Computed values

crystal	functional	Pb-Cl internuclear distance to the outgoing ligand in the undissociated reactant [angstrom]	cumulative Wiberg-Mayer bond order of the leaving ligand to the remaining fragment	reciprocal of the compliance constant of the bond that breaks [N/m]	Bader fragment charge of the leaving ligand before dissociation [e]	vertical electronic dissociation energy (unrelaxed fragments) [kJ mol⁻¹]
the gas-phase reaction PbCl3 → PbCl2 + Cl	PBE0-D3(BJ)	2.444	0.83	157	-0.46	126